DFT results

| Compound | System | Functional | Remark | Energy relative to the P3m1 structure [meV/atom] |
|---|---|---|---|---|
| moissanite-6H (SiC) | P63mc starting geometry (form 1) | r2SCAN+D4 | doubtful: it includes the strain energy of another functional's geometry | 0.01 |